Computed values

Fe4Pd4Pt5 (I4/m) by PET-OMat-S (machine-learned potential) -> compression modulus 185 GPa
Hf3S5Se (Cm) by PET-MAD-S 1.6+D3(BJ) (machine-learned potential) -> compression modulus 34 GPa
Sc₂SbAs (R3̄m) by MACE-MPA-0 (machine-learned potential) -> compression modulus 73 GPa
Y2NiPdGe (Imm2) by PET-OMat-S (machine-learned potential) -> compression modulus 93 GPa
LaTlTe₂ (R3̄m) by MACE-MPA-0 (machine-learned potential) -> compression modulus 29 GPa
AuGaTe₂ (I4̄2d) by r2SCAN meta-GGA -> compression modulus 54 GPa
PdCo₂PtIn₂ (P3m1) by r2SCAN meta-GGA -> compression modulus 129 GPa
Nb₃W₆Mo₂ (C2/m) by PET-OMat-S (machine-learned potential) -> compression modulus 254 GPa
rock-salt YN by DFT (PBEsol) -> compression modulus 171 GPa
CuAgCdSiSe₂Te₂ (C2) by PET-OMat-S (machine-learned potential) -> compression modulus 47 GPa
AlO (P4₁2₁2) by MACE-MPA-0+D3(BJ) (machine-learned potential) -> compression modulus 105 GPa
TiZnGa (P6₃/mmc) by DFT (PBEsol) -> compression modulus 125 GPa
Sc₆Ru₃Rh₂ (Immm) by PET-OMat-S (machine-learned potential) -> compression modulus 114 GPa
Sc5Bi4Te (Immm) by PET-MAD-S 1.6 (machine-learned potential) -> compression modulus 58 GPa
La₂Ga₂In₂O (I4/mmm) by r2SCAN meta-GGA -> compression modulus 45 GPa
PtGe₄ (P3₁21) by SevenNet-0 (machine-learned potential) -> compression modulus 84 GPa
Pd₆NiAl₂ (Fmmm) by SevenNet-0 (machine-learned potential) (remark: doubtful: it relaxed to a cell whose proportions differ from the given one's by over 8%) -> compression modulus 154 GPa
Ti4CoCu3 (Pmm2) by PET-OMat-S (machine-learned potential) -> compression modulus 130 GPa
Ga4Al4P5As3 (Pmm2) by DFT (PBEsol) -> compression modulus 80 GPa
BaAu₂ (Imma), using the BaHg₂ cell parameters by PET-OMat-S (machine-learned potential) -> compression modulus 19 GPa
Zn₃SnHg₂S₆ (P1) by DFT (PBEsol) -> compression modulus 61 GPa
Cr₃Re₄ (I4/mmm) by PET-OMat-S (machine-learned potential) -> compression modulus 299 GPa
Ga₃Al₂N₃Sb₂ (Cm) by SevenNet-l3i5 (machine-learned potential) -> compression modulus 43 GPa
Be₄FeSi (F4̄3m) by r2SCAN meta-GGA -> compression modulus 186 GPa